{"formula": "tetragonal SrLa2Fe2O7", "sg": "I4mm", "xc": "r2SCAN+U", "nearest neighbours (Fe–O) [Å]": 1.95, "nearest neighbours (La–O) [Å]": 2.35, "nearest neighbours (Sr–O) [Å]": 2.41}
{"formula": "orthorhombic LiMnHfS4", "sg": "Imma", "xc": "DFT (r2SCAN)", "nearest neighbours (Li–S) [Å]": 2.37, "nearest neighbours (Mn–S) [Å]": 2.40, "nearest neighbours (Hf–S) [Å]": 2.52}
{"formula": "rhombohedral KPb2InCl6", "sg": "R3", "xc": "r2SCAN+rVV10", "nearest neighbours (Pb–Cl) [Å]": 2.79, "nearest neighbours (In–Cl) [Å]": 3.06, "nearest neighbours (K–Cl) [Å]": 3.10}
{"formula": "orthorhombic TiCu3Zn", "sg": "Cmcm", "xc": "DFT (r2SCAN)", "nearest neighbours (Cu–Cu) [Å]": 2.47, "nearest neighbours (Ti–Cu) [Å]": 2.55, "nearest neighbours (Cu–Zn) [Å]": 2.56}
{"formula": "Tl2NpPuS4", "sg": "P2/m", "xc": "r2SCAN+rVV10", "nearest neighbours (Np–S) [Å]": 2.80, "nearest neighbours (Pu–S) [Å]": 2.80, "nearest neighbours (Tl–S) [Å]": 3.23}
{"formula": "antiperovskite Nd3SnN", "sg": "Pm-3m", "xc": "r2SCAN+rVV10", "nearest neighbours (Nd–N) [Å]": 2.49, "nearest neighbours (Nd–Sn) [Å]": 3.52}
{"formula": "monoclinic Ba2Lu(BO3)2Cl", "sg": "P2_1/m", "xc": "DFT (r2SCAN)", "nearest neighbours (B–O) [Å]": 1.35, "nearest neighbours (Lu–O) [Å]": 2.21, "nearest neighbours (Ba–O) [Å]": 2.63, "nearest neighbours (Ba–Cl) [Å]": 3.16}
{"formula": "tetragonal Nb5H4", "sg": "I4/m", "xc": "DFT (r2SCAN)", "nearest neighbours (Nb–H) [Å]": 1.92}
{"formula": "tetragonal Ba4AuO", "sg": "I4_1/a", "xc": "DFT (r2SCAN)", "nearest neighbours (Ba–O) [Å]": 2.54, "nearest neighbours (Ba–Au) [Å]": 3.43}
{"formula": "Fe5Ir3", "sg": "Cmmm", "xc": "DFT (r2SCAN)", "nearest neighbours (Fe–Fe) [Å]": 2.55, "nearest neighbours (Fe–Ir) [Å]": 2.56}
{"formula": "hexagonal LaCo", "sg": "P6_3/mmc", "xc": "DFT (r2SCAN)", "nearest neighbours (Co–Co) [Å]": 2.31, "nearest neighbours (La–Co) [Å]": 3.02}
{"formula": "orthorhombic MgRhCuZn", "sg": "Pmmm", "xc": "DFT (r2SCAN)", "nearest neighbours (Mg–Cu) [Å]": 2.64, "nearest neighbours (Rh–Zn) [Å]": 2.64}
{"formula": "monoclinic Rb3Ce2AcTe6", "sg": "C2/m", "xc": "r2SCAN+rVV10", "nearest neighbours (Ce–Te) [Å]": 3.23, "nearest neighbours (Ac–Te) [Å]": 3.32, "nearest neighbours (Rb–Te) [Å]": 3.61}
{"formula": "hexagonal Zr4ZnC3", "sg": "P6_3/mmc", "xc": "DFT (r2SCAN)", "nearest neighbours (Zr–C) [Å]": 2.26, "nearest neighbours (Zr–Zn) [Å]": 3.01}
{"formula": "tetragonal Ti2CoZn2", "sg": "I4/mmm", "xc": "DFT (r2SCAN)", "nearest neighbours (Ti–Co) [Å]": 2.58, "nearest neighbours (Zn–Zn) [Å]": 2.61}
{"formula": "K3LiMn2Br9", "sg": "P-3m1", "xc": "r2SCAN+U+rVV10", "nearest neighbours (Mn–Br) [Å]": 2.55, "nearest neighbours (Li–Br) [Å]": 2.64, "nearest neighbours (K–Br) [Å]": 3.63}
{"formula": "monoclinic La6Sb2AsSe3", "sg": "C2/m", "xc": "r2SCAN+rVV10", "nearest neighbours (La–As) [Å]": 3.06, "nearest neighbours (La–Se) [Å]": 3.07, "nearest neighbours (La–Sb) [Å]": 3.17}
{"formula": "orthorhombic Rb3BiBr6", "sg": "Pnma", "xc": "r2SCAN+rVV10", "nearest neighbours (Bi–Br) [Å]": 2.83, "nearest neighbours (Rb–Br) [Å]": 3.27}
{"formula": "rhombohedral TlBi(SeO4)2", "sg": "R-3", "xc": "DFT (r2SCAN)", "nearest neighbours (Se–O) [Å]": 1.62, "nearest neighbours (Bi–O) [Å]": 2.36, "nearest neighbours (Tl–O) [Å]": 3.10}
{"formula": "Rb3OsH7", "sg": "Fmm2", "xc": "DFT (r2SCAN)", "nearest neighbours (Os–H) [Å]": 1.66, "nearest neighbours (Rb–H) [Å]": 2.70}
{"formula": "Cs2PbF8", "sg": "C2/m", "xc": "DFT (r2SCAN)", "nearest neighbours (F–F) [Å]": 1.40, "nearest neighbours (Pb–F) [Å]": 2.08, "nearest neighbours (Cs–F) [Å]": 2.90}
{"formula": "tetragonal TiVCr", "sg": "I4mm", "xc": "DFT (r2SCAN)", "nearest neighbours (V–Cr) [Å]": 2.52, "nearest neighbours (Ti–Cr) [Å]": 2.70}
{"formula": "MgCoRu2C", "sg": "P4/mmm", "xc": "DFT (r2SCAN)", "nearest neighbours (Co–C) [Å]": 1.90, "nearest neighbours (Ru–C) [Å]": 2.02, "nearest neighbours (Mg–Ru) [Å]": 2.77}
{"formula": "monoclinic Ca5Ag12Zn2", "sg": "C2/m", "xc": "DFT (r2SCAN)", "nearest neighbours (Ag–Ag) [Å]": 2.74, "nearest neighbours (Ag–Zn) [Å]": 2.78, "nearest neighbours (Ca–Ag) [Å]": 2.99}
{"formula": "orthorhombic pentasodium aluminate", "sg": "Pmmn", "xc": "DFT (r2SCAN)", "nearest neighbours (Al–O) [Å]": 1.79, "nearest neighbours (Na–O) [Å]": 2.29}
{"formula": "tetragonal TaNiIrAl", "sg": "I-4m2", "xc": "DFT (r2SCAN)", "nearest neighbours (Ni–Al) [Å]": 2.66, "nearest neighbours (Ta–Ir) [Å]": 2.66, "nearest neighbours (Ta–Ni) [Å]": 2.66}
{"formula": "monoclinic Na2Pa2ZrSe6", "sg": "C2/m", "xc": "r2SCAN+rVV10", "nearest neighbours (Zr–Se) [Å]": 2.77, "nearest neighbours (Pa–Se) [Å]": 2.85, "nearest neighbours (Na–Se) [Å]": 2.93}
{"formula": "orthorhombic CrCo5Pt6", "sg": "Immm", "xc": "DFT (r2SCAN)", "nearest neighbours (Co–Pt) [Å]": 2.64, "nearest neighbours (Cr–Pt) [Å]": 2.67}
{"formula": "tetragonal YCr4C4", "sg": "I4/m", "xc": "DFT (r2SCAN)", "nearest neighbours (Cr–C) [Å]": 1.90, "nearest neighbours (Y–C) [Å]": 2.62}
{"formula": "orthorhombic Pd5Zn2Sb", "sg": "Fmm2", "xc": "DFT (r2SCAN)", "nearest neighbours (Pd–Zn) [Å]": 2.67, "nearest neighbours (Pd–Pd) [Å]": 2.73, "nearest neighbours (Pd–Sb) [Å]": 2.74}
{"formula": "trigonal Y3NS2", "sg": "P-3m1", "xc": "DFT (r2SCAN)", "nearest neighbours (Y–N) [Å]": 2.49, "nearest neighbours (Y–S) [Å]": 2.73}
{"formula": "Mg11Ir2", "sg": "I-43m", "xc": "DFT (r2SCAN)", "nearest neighbours (Mg–Ir) [Å]": 2.79, "nearest neighbours (Mg–Mg) [Å]": 2.80}